Computed values

Within phonons alone in r2SCAN, at 300 K, InLiMg (space group P6$_{3}$/mmc, no. 194) is found to have a r2SCAN electron mean free path at 300 K, including any spin-orbit correction of 9.5 nm and a phonon-limited electrical resistivity at 300 K (r2SCAN, including any spin-orbit correction) of 14.09 μΩ-cm.